[r²SCAN] PdMnHf2 (#123): 11 component of the elastic stiffness tensor in Voigt notation = 277 GPa, 12 component of the elastic stiffness tensor in Voigt notation = 95.9 GPa, 13 component of the elastic stiffness tensor in Voigt notation = 136 GPa, 33 component of the elastic stiffness tensor in Voigt notation = 238 GPa, 44 component of the elastic stiffness tensor in Voigt notation = 66.2 GPa, 66 component of the elastic stiffness tensor in Voigt notation = 51.9 GPa
[r2SCAN+U] CrSO4·3H2O (#9): 11 component of the elastic stiffness tensor in Voigt notation = 53.3 GPa, 12 component of the elastic stiffness tensor in Voigt notation = 27.2 GPa, 13 component of the elastic stiffness tensor in Voigt notation = 31.2 GPa, 22 component of the elastic stiffness tensor in Voigt notation = 60.6 GPa, 23 component of the elastic stiffness tensor in Voigt notation = 28.6 GPa, 33 component of the elastic stiffness tensor in Voigt notation = 106 GPa
[r²SCAN] FeTi4 (#87): 16 component of the elastic stiffness tensor in Voigt notation = 23.8 GPa
[r²SCAN] Al3MnMg2 (#63): 44 component of the elastic stiffness tensor in Voigt notation = 57.9 GPa, 55 component of the elastic stiffness tensor in Voigt notation = 49.3 GPa, 66 component of the elastic stiffness tensor in Voigt notation = 62.7 GPa
[r²SCAN] NiAu5 (C2/m): 11 component of the elastic stiffness tensor in Voigt notation = 179 GPa, 12 component of the elastic stiffness tensor in Voigt notation = 143 GPa, 13 component of the elastic stiffness tensor in Voigt notation = 131 GPa, 22 component of the elastic stiffness tensor in Voigt notation = 182 GPa, 23 component of the elastic stiffness tensor in Voigt notation = 147 GPa, 33 component of the elastic stiffness tensor in Voigt notation = 182 GPa
[r²SCAN] BaSi6ON8 (#44): 44 component of the elastic stiffness tensor in Voigt notation = 74.8 GPa, 55 component of the elastic stiffness tensor in Voigt notation = 139 GPa, 66 component of the elastic stiffness tensor in Voigt notation = 96.5 GPa
[r²SCAN] β-ZnP2 (P21/c): 46 component of the elastic stiffness tensor in Voigt notation = 5.7 GPa
[r²SCAN] Li15Si4 (#220): 11 component of the elastic stiffness tensor in Voigt notation = 48.1 GPa, 12 component of the elastic stiffness tensor in Voigt notation = 21.4 GPa, 44 component of the elastic stiffness tensor in Voigt notation = 29.3 GPa
[r²SCAN] BaPdSi4 (C2/m): 44 component of the elastic stiffness tensor in Voigt notation = 47.1 GPa, 55 component of the elastic stiffness tensor in Voigt notation = 42.8 GPa, 66 component of the elastic stiffness tensor in Voigt notation = 67.5 GPa, 15 component of the elastic stiffness tensor in Voigt notation = 8.6 GPa, 25 component of the elastic stiffness tensor in Voigt notation = 5.7 GPa, 35 component of the elastic stiffness tensor in Voigt notation = 3.5 GPa
[r²SCAN] Mg5P8 (#12): 11 component of the elastic stiffness tensor in Voigt notation = 136 GPa, 12 component of the elastic stiffness tensor in Voigt notation = 35.6 GPa, 13 component of the elastic stiffness tensor in Voigt notation = 30.5 GPa, 22 component of the elastic stiffness tensor in Voigt notation = 134 GPa, 23 component of the elastic stiffness tensor in Voigt notation = 26.8 GPa, 33 component of the elastic stiffness tensor in Voigt notation = 146 GPa
[r2SCAN+rVV10] Y4GeTe2Se (#10): 11 component of the elastic stiffness tensor in Voigt notation = 125 GPa, 12 component of the elastic stiffness tensor in Voigt notation = 35.0 GPa, 13 component of the elastic stiffness tensor in Voigt notation = 49.7 GPa, 22 component of the elastic stiffness tensor in Voigt notation = 129 GPa, 23 component of the elastic stiffness tensor in Voigt notation = 51.0 GPa, 33 component of the elastic stiffness tensor in Voigt notation = 113 GPa
[r²SCAN] ZnCu5Pd6 (#65): 44 component of the elastic stiffness tensor in Voigt notation = 103 GPa, 55 component of the elastic stiffness tensor in Voigt notation = 103 GPa, 66 component of the elastic stiffness tensor in Voigt notation = 21.7 GPa
[r²SCAN] monoclinic VLaO4: 46 component of the elastic stiffness tensor in Voigt notation = -11.3 GPa
[r²SCAN] MgHfNiIr (F-43m): 11 component of the elastic stiffness tensor in Voigt notation = 196 GPa, 12 component of the elastic stiffness tensor in Voigt notation = 153 GPa, 44 component of the elastic stiffness tensor in Voigt notation = 84.4 GPa
[r²SCAN] PdNi6Cr2 (#12): 11 component of the elastic stiffness tensor in Voigt notation = 303 GPa, 12 component of the elastic stiffness tensor in Voigt notation = 152 GPa, 13 component of the elastic stiffness tensor in Voigt notation = 110 GPa, 22 component of the elastic stiffness tensor in Voigt notation = 258 GPa, 23 component of the elastic stiffness tensor in Voigt notation = 154 GPa, 33 component of the elastic stiffness tensor in Voigt notation = 304 GPa
[r2SCAN+rVV10] In2CuAgTe4 (#82): 16 component of the elastic stiffness tensor in Voigt notation = -0.3 GPa
[r2SCAN+rVV10] C7H3Cl2NO4 (#2): 44 component of the elastic stiffness tensor in Voigt notation = 12.0 GPa, 55 component of the elastic stiffness tensor in Voigt notation = 14.2 GPa, 66 component of the elastic stiffness tensor in Voigt notation = 6.5 GPa, 14 component of the elastic stiffness tensor in Voigt notation = -0.6 GPa, 15 component of the elastic stiffness tensor in Voigt notation = -3.7 GPa, 16 component of the elastic stiffness tensor in Voigt notation = -1.4 GPa
[r²SCAN] RuCoAs4 (#10): 46 component of the elastic stiffness tensor in Voigt notation = -8.1 GPa
[r²SCAN] AlBiO4 (#65): 11 component of the elastic stiffness tensor in Voigt notation = 484 GPa, 12 component of the elastic stiffness tensor in Voigt notation = 10.0 GPa, 13 component of the elastic stiffness tensor in Voigt notation = 78.3 GPa, 22 component of the elastic stiffness tensor in Voigt notation = 350 GPa, 23 component of the elastic stiffness tensor in Voigt notation = 183 GPa, 33 component of the elastic stiffness tensor in Voigt notation = 389 GPa
[r2SCAN+U+rVV10] FeTe3O7Cl (P21/c): 11 component of the elastic stiffness tensor in Voigt notation = 47.1 GPa, 12 component of the elastic stiffness tensor in Voigt notation = 28.0 GPa, 13 component of the elastic stiffness tensor in Voigt notation = 24.9 GPa, 22 component of the elastic stiffness tensor in Voigt notation = 93.2 GPa, 23 component of the elastic stiffness tensor in Voigt notation = 26.6 GPa, 33 component of the elastic stiffness tensor in Voigt notation = 71.8 GPa
[r²SCAN] W2Li2O7 (#2): 45 component of the elastic stiffness tensor in Voigt notation = -2.0 GPa, 46 component of the elastic stiffness tensor in Voigt notation = -0.4 GPa, 56 component of the elastic stiffness tensor in Voigt notation = -13.6 GPa
[r²SCAN] Ga2ZnSr5 (#140): 11 component of the elastic stiffness tensor in Voigt notation = 32.7 GPa, 12 component of the elastic stiffness tensor in Voigt notation = 22.7 GPa, 13 component of the elastic stiffness tensor in Voigt notation = 15.9 GPa, 33 component of the elastic stiffness tensor in Voigt notation = 38.6 GPa, 44 component of the elastic stiffness tensor in Voigt notation = 14.8 GPa, 66 component of the elastic stiffness tensor in Voigt notation = 20.6 GPa
[r2SCAN+U] MnSeO3 (#14): 11 component of the elastic stiffness tensor in Voigt notation = 85.5 GPa, 12 component of the elastic stiffness tensor in Voigt notation = 20.2 GPa, 13 component of the elastic stiffness tensor in Voigt notation = 36.5 GPa, 22 component of the elastic stiffness tensor in Voigt notation = 33.3 GPa, 23 component of the elastic stiffness tensor in Voigt notation = 29.5 GPa, 33 component of the elastic stiffness tensor in Voigt notation = 103 GPa
[r²SCAN] AlZn2Mg8 (#71): 11 component of the elastic stiffness tensor in Voigt notation = 97.1 GPa, 12 component of the elastic stiffness tensor in Voigt notation = 36.4 GPa, 13 component of the elastic stiffness tensor in Voigt notation = 12.9 GPa, 22 component of the elastic stiffness tensor in Voigt notation = 62.8 GPa, 23 component of the elastic stiffness tensor in Voigt notation = 36.6 GPa, 33 component of the elastic stiffness tensor in Voigt notation = 90.4 GPa
[r²SCAN] Y6RhAg5 (Cmmm): 11 component of the elastic stiffness tensor in Voigt notation = 116 GPa, 12 component of the elastic stiffness tensor in Voigt notation = 54.5 GPa, 13 component of the elastic stiffness tensor in Voigt notation = 61.9 GPa, 22 component of the elastic stiffness tensor in Voigt notation = 118 GPa, 23 component of the elastic stiffness tensor in Voigt notation = 62.7 GPa, 33 component of the elastic stiffness tensor in Voigt notation = 105 GPa
[r2SCAN+rVV10] C20H10N4O2 (#2): 45 component of the elastic stiffness tensor in Voigt notation = 2.9 GPa, 46 component of the elastic stiffness tensor in Voigt notation = -1.4 GPa, 56 component of the elastic stiffness tensor in Voigt notation = -2.0 GPa
[r²SCAN] MgCa2Sr8 (#12): 44 component of the elastic stiffness tensor in Voigt notation = 11.4 GPa, 55 component of the elastic stiffness tensor in Voigt notation = 7.0 GPa, 66 component of the elastic stiffness tensor in Voigt notation = 6.5 GPa, 15 component of the elastic stiffness tensor in Voigt notation = -3.1 GPa, 25 component of the elastic stiffness tensor in Voigt notation = -3.1 GPa, 35 component of the elastic stiffness tensor in Voigt notation = 8.4 GPa
[r²SCAN] Hf2BiP (P63/mmc): 11 component of the elastic stiffness tensor in Voigt notation = 184 GPa, 12 component of the elastic stiffness tensor in Voigt notation = 75.9 GPa, 13 component of the elastic stiffness tensor in Voigt notation = 90.8 GPa, 33 component of the elastic stiffness tensor in Voigt notation = 204 GPa, 44 component of the elastic stiffness tensor in Voigt notation = 105 GPa
[r2SCAN+rVV10] Nd4S3Br6 (#15): 46 component of the elastic stiffness tensor in Voigt notation = 1.0 GPa
[r²SCAN] VTiS3 (#11): 44 component of the elastic stiffness tensor in Voigt notation = 57.0 GPa, 55 component of the elastic stiffness tensor in Voigt notation = 46.0 GPa, 66 component of the elastic stiffness tensor in Voigt notation = 48.6 GPa, 15 component of the elastic stiffness tensor in Voigt notation = -4.1 GPa, 25 component of the elastic stiffness tensor in Voigt notation = 2.4 GPa, 35 component of the elastic stiffness tensor in Voigt notation = 17.2 GPa
[r²SCAN] ZnSrS2 (#62): 44 component of the elastic stiffness tensor in Voigt notation = 25.0 GPa, 55 component of the elastic stiffness tensor in Voigt notation = 17.1 GPa, 66 component of the elastic stiffness tensor in Voigt notation = 28.3 GPa
[r²SCAN] CuLa3 (#63): 44 component of the elastic stiffness tensor in Voigt notation = 4.1 GPa, 55 component of the elastic stiffness tensor in Voigt notation = 13.7 GPa, 66 component of the elastic stiffness tensor in Voigt notation = 12.6 GPa